Formula	Symmetry	Case	Functional	Result
hexagonal TaNbVN<sub>3</sub>	P-6	-4.5% biaxial (0001) strain at constant perpendicular cell length	DFT (PBE)	mean distance to the nearest neighbour 2.004 Å; shortest distance from V to its first shell of neighbours 2.033 Å; longest distance from V to its first shell of neighbours 2.033 Å
Ge9Si	R3m	+0.75% shear strain between [1-100] and [0001]	DFT-LDA	mean distance to the nearest neighbour 2.419 Å; shortest distance from Ge to its first shell of neighbours 2.386 Å; longest distance from Ge to its first shell of neighbours 2.442 Å
cubic K<sub>2</sub>SeBr<sub>6</sub>	Fm-3m	+1% biaxial (001) strain at constant perpendicular cell length	DFT (PBEsol)	mean distance to the nearest neighbour 2.815 Å; shortest distance from Se to its first shell of neighbours 2.567 Å; longest distance from Se to its first shell of neighbours 2.569 Å
monoclinic ordered In<sub>0.5</sub>Ga<sub>0.5</sub>AlO<sub>3</sub>	Cm	+1.5% biaxial (010) strain at constant perpendicular cell length	DFT (PBEsol)	mean distance to the nearest neighbour 1.865 Å; shortest distance from Al to its first shell of neighbours 1.777 Å; longest distance from Al to its first shell of neighbours 2.061 Å
SnGe4Si	C2	+1.8% shear strain between [100] and [010]	DFT (PBEsol)	mean distance to the nearest neighbour 2.470 Å; shortest distance from Sn to its first shell of neighbours 2.609 Å; longest distance from Sn to its first shell of neighbours 2.713 Å
monoclinic In<sub>2</sub>AlN<sub>3</sub>	Cm	with the lattice vectors of Ga<sub>2</sub>AlN<sub>3</sub>	DFT (PBEsol)	mean distance to the nearest neighbour 1.866 Å; mean distance from the In site to its 4 nearest neighbours 2.002 Å
ordered CdS<sub>0.5</sub>Se<sub>0.5</sub>	-	2D form	DFT (PBEsol)	mean distance to the nearest neighbour 2.671 Å; height between the outermost atoms 3.137 Å; lattice constant a 3.803 Å; mean distance from the Cd site to its first shell of neighbours 2.707 Å
HfSn<sub>2</sub>S<sub>4</sub>Se<sub>2</sub>	-	2D form, -2.4% equibiaxial in-plane strain	DFT (PBE)	mean distance to the nearest neighbour 2.581 Å; height between the outermost atoms 3.282 Å; shortest distance from Se to its first shell of neighbours 2.665 Å; longest distance from Se to its first shell of neighbours 2.753 Å
orthorhombic B<sub>3</sub>N<sub>2</sub>P	Imm2	+1.6% axial strain along [100] at fixed cross-section	DFT (r2SCAN)	mean distance to the nearest neighbour 1.644 Å; shortest distance from N to its first shell of neighbours 1.593 Å; longest distance from N to its first shell of neighbours 1.688 Å
Bi<sub>3</sub>InTe<sub>6</sub>	-	2D form	DFT (PBEsol)	mean distance to the nearest neighbour 3.012 Å; height between the outermost atoms 7.435 Å; lattice constant a 4.316 Å; lattice constant b 7.458 Å; mean distance from the In site to its 6 nearest neighbours 3.018 Å
monoclinic PtPdNi<sub>2</sub>Si<sub>4</sub>	Pm	+2.4% biaxial (001) strain at constant perpendicular cell length	DFT (PBE)	mean distance to the nearest neighbour 2.367 Å; shortest distance from Ni to its first shell of neighbours 2.345 Å; longest distance from Ni to its first shell of neighbours 2.859 Å
rhombohedral Bi<sub>2</sub>TeI	R-3m	-3.6% biaxial (0001) strain at constant perpendicular cell length	PBE+D3(BJ)	mean distance to the nearest neighbour 3.067 Å; shortest distance from Bi to its first shell of neighbours 3.001 Å; longest distance from Bi to its first shell of neighbours 3.238 Å